Calculated properties

Calculations on intermetallic ScZr4Mg (Cmmm, no. 65) with PBEsol yield a lowest optical-branch frequency at the BZ center (negative for an imaginary mode) of 31.98 1/cm.

Calculations on wurtzite-derived zinc silicon nitride ((001) plane strained biaxially by -1%) with r2SCAN+D3(BJ) yield a lowest optical-branch frequency at the BZ center (negative for an imaginary mode) of 147.6 1/cm, a mean electronic dielectric constant ε∞ of 4.764 and a mean long-wavelength refractive index of 2.183. Experimentally, ZnSiN2 (Pna21) has a refractive index of 2.18 (film, at 676.4 nm, in the basal plane, TM guided mode, assumed to be n_y).